formula  symmetry  system  functional  result
CaN7  R-3m  -  HSE06  computed bandgap energy 0.00 eV
Be4Si3BC3N  P63mc  (10-10) surface  r²SCAN  surface energy 1.98 J/m^2